Calculated properties

Task: estimate the TASK on r2SCAN+rVV10 geometries result for a shorted FeCAP made of (001)-oriented Pca21 Hf0.5Zr0.5O2 and Mo(110) electrodes (8 cation planes thick, ordered alloy, bcc Mo strained to fit the film, abrupt single-domain model, polarization counted from cubic fluorite, with Zr in place of all the outermost cations at its top interface, polarized away from the top interface) (remark: the same calculation in HSE06 missed its lab check).
Answer: electron Schottky barrier height with polarization pointing away from the interface 2.13 eV, Φ_n (P pointing toward the interface) 1.81 eV, hole barrier height for polarization directed away from the interface 3.20 eV and E_F − E_V at the interface that the polarisation points towards 3.53 eV